DFT results

compound; symmetry; method; result
Ta2Cr4Ge3C3; C2/c; r2SCAN; "principal EFG component V_zz at the Ta site -5.86 ×10²¹ V/m²; EFG asymmetry parameter η at the Ta site 0.17; modulus of the tantalum nuclear quadrupole coupling e²Qq/h 449 MHz; highest nuclear quadrupole resonance frequency of tantalum 95.9 MHz"
Ag2 K1 P2 Rb3; Pm; r2SCAN+rVV10; effective mass of electrons 0.41 m_0
Mg1 Pd3 Zn2; P4/mmm; r2SCAN; "unscreened plasma frequency 6.78 eV; √⟨v_F²⟩ 10.9 ×10⁵ m/s; electrical resistivity times electron MFP 12.4 ×10⁻¹⁶ Ω m²; ω_p,min 6.24 eV; Drude plasma energy (maximum over directions) 7.75 eV; ρ_0λ along the best axis 10.0 ×10⁻¹⁶ Ω m²"
O12 Ra1 Sr2 Y6; P6̄; r2SCAN; effective mass of electrons 0.60 m_0